Calculations on Y2InSn3 (Cmmm) with DFT-r2SCAN yield a formation energy of -0.62 eV per atom.
With DFT-r2SCAN, we obtain for Y₁₅RuAu₁₆ (Fm3̄m) a formation energy of -0.83 eV per atom.
With DFT-r2SCAN, we obtain for Zr₃ZnGa₃ (C2/m) a formation energy of -0.64 eV per atom.
Calculations on Sc5Si4 (P41212) with DFT-r2SCAN yield a formation energy of -0.83 eV per atom.
Calculations on Li2MgZrO4 (Imm2) with r2SCAN+rVV10 yield a formation energy of -2.99 eV per atom.
With DFT-r2SCAN, we obtain for Ti2WPd (P4/mmm) a formation energy of -0.35 eV per atom.
With DFT-r2SCAN, we obtain for ScNiC₂ (P4/nmm) a formation energy of -0.37 eV per atom.
With HSE06+D3, we obtain for AsSeO₄F₃ (P2₁2₁2₁) a formation energy of -1.21 eV per atom.
Calculations on Ta3In (P4/nmm) with r2SCAN+rVV10 yield a formation energy of 0.08 eV per atom.
With r2SCAN+rVV10, we obtain for Lu₄BiP₃ (I4/mmm) a formation energy of -1.47 eV per atom.
Calculations on LaNi₂Cu₃ (P6/mmm) with DFT-r2SCAN yield a formation energy of -0.20 eV per atom. In the lab, it shows a formation enthalpy of -107.5 kJ/mol (298 K).
With DFT-r2SCAN, we obtain for KNaZnP₂O₇ (P2₁/c) a formation energy of -2.37 eV per atom.
With DFT-r2SCAN, we obtain for Th₅PSe₄ (I4/mmm) a formation energy of -1.74 eV per atom.
Calculations on Na2Pb3S4 (R-3m) with optB86b-vdW yield a formation energy of -0.76 eV per atom.
With DFT-r2SCAN, we obtain for CaMn₄Al₈ (I4/mmm) a formation energy of -0.29 eV per atom.
With DFT-r2SCAN, we obtain for Ba₃SiO (Pnma) a formation energy of -1.40 eV per atom.
Calculations on RuSn2 (I4/mcm) with DFT-r2SCAN yield a formation energy of -0.09 eV per atom.
Calculations on LuScN₂ (R3̄m) with DFT-r2SCAN yield a formation energy of -2.10 eV per atom.
With HSE06+D3, we obtain for Bi4Te5S (R-3m) a formation energy of -0.29 eV per atom.
Calculations on MgZn2Te3 (Cc) with HSE06+D3 yield a formation energy of -0.66 eV per atom.
With DFT-r2SCAN, we obtain for CaCuSn₃ (Cmmm) a formation energy of -0.30 eV per atom.
Calculations on high-temperature Ba₃Y(BO₃)₃ with DFT-r2SCAN yield a formation energy of -3.16 eV per atom.
With DFT-r2SCAN, we obtain for WAl (Fd3̄m) a formation energy of -0.07 eV per atom.
With r2SCAN+rVV10, we obtain for MnIn₇As₈S₃₂ (I4̄) a formation energy of -0.30 eV per atom.